Computed values

Calculations on a surface N atom (bonded to 2 H and Al, and to Al of the adsorbate; donating an H bond to N; level with the adsorbate-free surface's top heavy atom) beside the adsorbed product of the step N-H* + N-AlEt2* → (N)2AlEt* + C2H6 (earlier: AlEt3 monomer binds at N-H and loses Et as C2H6) on AlN(10-10), with one NH2 on each top Al and one H on each top N (coverage 1.08 per nm²) with PBEsol ΔSCF on r2SCAN+rVV10 geometries (remark: its lab check passed, but had no case like this; the product may have lower forms) yield a N 1s core ionization energy (relative to the vacuum level of the surface with no adsorbate, calibrated using one experimental peak) of 402.81 eV and a N 1s BE shift from the substrate signal of 1.87 eV.
Calculations on silicon at the coincidence boundary joining the (110) planes of molybdenum and body-centred cubic tantalum (one solute atom per 0.63 nm², matched at 9:8 surface cells, rotated by 19.5°, Ta strained by 1.1% and 1.1%) with PBEsol (remark: not checked against measurements; an idealized interface, with no sites tried inside the Ta; an atom of the conductor has entered the other material) yield a min E_seg vs. substitutional solute in bulk Mo (E_seg < 0: segregation favored) of -0.78 eV.
Calculations on HfCl4 adsorbed on a full inhibitor layer of (dimethylamino)trimethylsilane (bound by SiMe3(NMe2) → SiC4H12N* + CH3*; 0.9 per nm²) on bare amorphous Al2O3 substrate (1.11 nm² cell) with transition-state theory on HSE06-D3(BJ)//r2SCAN+rVV10 (remark: not checked against measurements; one patch of a glass that a learned potential made; with estimated vibrations) yield an Arrhenius Ea for molecular desorption at 250 °C of 2.61 eV, a base-10 logarithm of the rate constant for desorption of the intact molecule in s⁻¹ at 150 °C of -12.5, a base-10 logarithm of the rate constant for desorption of the intact molecule in s⁻¹ at 250 °C of -6.5 and a base-10 logarithm of the rate constant for desorption of the intact molecule in s⁻¹ at 350 °C of -2.5.
Calculations on a free-standing (110) film of 6 cation layers cut from tetragonal (P42/nmc) ZrO2 (indexed on a 3.6 × 3.6 × 5.2 Å cell, with 1 × (O added as a peroxide) on each face per 26 Å² cell) with HSE06 on r2SCAN+rVV10 geometries (remark: this method missed its lab check; it may have no barrier to the lower form; only metastable; the k-mesh can miss a band edge) yield an ionisation potential from the bulk valence band maximum averaged over the two faces of 8.85 eV.
Calculations on the reaction [C4H11N]* + MoCl5 → [C4H11N]·MoCl5 at a full inhibitor layer of butylamine (bound by BuNH2 → C4H11N*; 1.7 per nm²) on amorphous Si3N4 with 4.3 NH2 and 4.3 NH per nm² (1.16 nm² cell) with rev-vdW-DF2//r2SCAN+rVV10 (remark: not checked against measurements; its edge-sharing tetrahedra may be unusually reactive; one patch of a glass that a learned potential made; the slab has a lower form) yield an energy of the adsorbed products relative to the separated reactants of -1.73 eV and an overall energy change of reaction from isolated reactants to isolated products of -0.52 eV.
With r2SCAN+rVV10, we obtain for B2H6 adsorbed on Si(100)-(2×1) with one OH and one H per dimer, all OH on the same side of the row (coverage 0.85 per nm², intact) a total Bader charge summed over the adsorbate atoms, net of nuclear charge of 0.01 e and an adsorption-induced change in vacuum level, ΔE_vac of 0.05 eV.
Calculations on the reactant complex of the gas-phase ligand exchange Ir(acac)(CO)2 + Al(CH3)2Cl → IrCl(CO)2 + Al(acac)(CH3)2 (singlet; acac: acetylacetonate) with ωB97X-D3(BJ) yield a r_Al–O (bond formed during the reaction) of 1.97 Å and an Al–O Mayer BO (bond made in the reaction) of 0.45.
Calculations on the gas-phase dissociative ionization e⁻ + MoMe3 → MoMe2 + CH3⁺ + 2 e⁻ with B2GP-PLYP-D3(BJ)//ωB97X-D3(BJ) (remark: not checked against measurements) yield a thermodynamic energy threshold E_thr at 0 K of 12.26 eV.
With RPBE//rev-vdW-DF2, we obtain for the reaction SiCl* + H* → HCl* + Si* on Si-terminated Mo5Si3(110) an activation energy relative to the separately adsorbed reactants of 2.16 eV.
Calculations on gas-phase negative ion formation via e⁻ + AlF2 → AlF + F⁻ with CCSD(T)//ωB97X-D3(BJ) (remark: not checked against measurements) yield a thermodynamic energy threshold E_thr at 0 K of 1.19 eV.
Calculations on the reaction CH2CHCH2* → CH2CCH2* + H* on Si-terminated IrSi(011) (axes b < a < c) with RPBE//rev-vdW-DF2 (remark: not checked against measurements) yield a reaction energy relative to isolated adsorbed species, without coadsorbate interactions of 0.76 eV.
Calculations on a Zn atom (bonded to 4 O; 3.96 Å from the defect) at an O vacancy (charge 0; the missing O was bonded to 2 In, 1 Ga and 1 Zn; nearest metals Ga at 1.5 Å, In at 1.9 Å, Zn at 2.0 Å, In at 2.6 Å and Ga at 3.0 Å) in amorphous In-Ga-Zn oxide (In:Ga:Zn = 3:1:2) with r²SCAN (remark: such values missed their lab check; a learned potential made the glass) yield a ⁶⁷Zn quadrupole coupling constant (C_Q) of 13.0 MHz and a quadrupolar asymmetry of 0.85.